Computed values

Mo2S3Te, nanosheet, -1.5% equibiaxial in-plane strain / SevenNet-0 (machine-learned potential) / strain energy 6.135 meV per atom / average in-plane stress (tensile positive) -2.218 N/m